{"formula": "orthorhombic Sc₄ZrN₅(105)", "sg": "Immm", "xc": "r²SCAN", "work function [eV]": 2.41}
{"formula": "tetragonal Pt₄Cu₂ZnAl(112)", "sg": "P4/mmm", "xc": "r²SCAN", "work function [eV]": 5.09}
{"formula": "orthorhombic TiSb₂(051)", "sg": "Pnnm", "xc": "r2SCAN+rVV10", "work function [eV]": 4.56}
{"formula": "L11 PtCu(011̄5)", "sg": "R3̄m", "xc": "r²SCAN", "work function [eV]": 5.00}
{"formula": "tetragonal Ti₇Al₁₃(113)", "sg": "P4/mmm", "xc": "r²SCAN", "work function [eV]": 4.24}
{"formula": "hexagonal Hg₃Al₂C(101̄2)", "sg": "P6₃/mmc", "xc": "r²SCAN", "work function [eV]": 3.85}
{"formula": "monoclinic CoPd₂Pt₂(112̄)", "sg": "P2/m", "xc": "r²SCAN", "work function [eV]": 5.21}
{"formula": "cubic TiMnFeCo(210)", "sg": "F4̄3m", "xc": "r²SCAN", "work function [eV]": 3.98}
{"formula": "RaNbO3", "sg": "P63/mmc", "case": "(11-26) surface", "xc": "r2SCAN+rVV10", "work function [eV]": 2.18}
{"formula": "orthorhombic BaCaSn₂(010)", "sg": "Pmn2₁", "xc": "r²SCAN", "work function [eV]": 1.60}
{"formula": "trigonal ScNbFeAl₃(101̄0)", "sg": "P3̄m1", "xc": "r²SCAN", "work function [eV]": 3.79}
{"formula": "monoclinic Pd₂ZnSi(101)", "sg": "P2₁", "xc": "r²SCAN", "work function [eV]": 4.59}
{"formula": "tetragonal Mg₂Zr₃N₅(001)", "sg": "I4/mmm", "xc": "PBEsol", "work function [eV]": 2.69}
{"formula": "orthorhombic Sc₂CuAs(111)", "sg": "Cmcm", "xc": "r²SCAN", "work function [eV]": 3.82}
{"formula": "Zr4CuAl7", "sg": "P-3m1", "case": "(11-20) surface", "xc": "r²SCAN", "work function [eV]": 4.24}
{"formula": "tetragonal Ru₂TaO₆(100)", "sg": "P4₂/mnm", "xc": "r²SCAN", "work function [eV]": 5.92}
{"formula": "NiAs-type IrSn", "sg": "P63/mmc", "case": "(20-21) surface", "xc": "r²SCAN", "work function [eV]": 4.44}
{"formula": "trigonal CsSc₂S₃(011̄2)", "sg": "P3̄m1", "xc": "r2SCAN+rVV10", "work function [eV]": 2.36}
{"formula": "monoclinic CuMgZnTe₃(104)", "sg": "C2/m", "xc": "r2SCAN+rVV10", "work function [eV]": 5.23}
{"formula": "tetragonal KIr₂B₂(001)", "sg": "I4/mmm", "xc": "r2SCAN+rVV10", "work function [eV]": 1.50}
{"formula": "Ti3Mo4", "sg": "R-3m", "case": "(11-20) surface", "xc": "r²SCAN", "work function [eV]": 4.60}
{"formula": "tetragonal TiMo₂B₂(111)", "sg": "P4/mbm", "xc": "r²SCAN", "work function [eV]": 4.55}
{"formula": "Sc2AlSi2", "sg": "P4/mbm", "case": "(211) surface", "xc": "r²SCAN", "work function [eV]": 4.13}
{"formula": "Mn2Fe3Ga3", "sg": "Pmmm", "case": "(112) surface", "xc": "r²SCAN", "work function [eV]": 4.58}